1. Bi2Te3 in R-3m: PBE+D3(BJ) energy of formation -0.23 eV/atom; vs measured: formation enthalpy = -78.7 kJ/mol (hexagonal, 298 K)